Simulation summary

According to PBEsol ΔSCF on HSE06 geometries, a Si atom (bonded to 3 O at 1.62 to 1.63 Å and 1 Si at 2.44 Å; 1.2 Å from the defect's centre; 5.6 Å into the amorphous SiO2 from the interface) at an O vacancy (charge 0; 4.8 Å into the amorphous SiO2 from the interface) in a stack of a-Al₂O₃ on a-SiO₂ (remark: atoms' shifts narrowly missed their lab check; one small model of the interface; the frozen core made Si's shifts 12% too large in test molecules) has a Si 2p CLS vs. the same atom with the defect absent of -0.51 eV, an initial-state Si 2p binding energy shift relative to the same atom in the defect-free structure of -0.04 eV and a final-state contribution to the Si 2p core-level shift relative to the same atom without the defect of -0.47 eV.
At the r²SCAN on r²SCAN+rVV10 geometries level, a Cl atom (in Cl3Ti; bonded to Ti, and to Zr of the surface; Cl-Ti 2.36 Å, Cl-surface Zr 2.72 Å) of the adsorbed product of the step O-H* + TiCl4 → O-TiCl3* + HCl on ZrO₂(1̄11) (monoclinic, hydroxylated, bridging OH at 4.5 nm⁻²) (coverage 0.75 × 10¹⁴ cm⁻²) (remark: the product may have lower forms) shows a Cl Bader charge (ground state) of -0.67 e, a net Bader charge of the core-ionized chlorine atom, core-hole charge included of 0.02 e and a number of electrons gained by the adsorbate on core-hole formation from Bader analysis, which overestimates the charge transfer of 0.23.
According to RPBE//rev-vdW-DF2, the reaction Al(iPr-amd)Cl* → AlCl* + iPr-amd* on Al/Cu-terminated θ-CuAl2(101) (iPr-amd: N,N'-diisopropylacetamidinate) has an E_TS − E_IS, with the adsorbed reactant as initial state of 1.40 eV.
According to DFT-r2SCAN, an added Co atom in a-Zn₂SiO₄ (charge state 0, ground-state site in each structural model, averaged over models) (remark: a learned potential made the glass; charge or spin leaves the guest in some cells) has a Q_B(Co) of 1.18 e and a spin moment of the whole cell (N↑ − N↓) of 3 μ_B.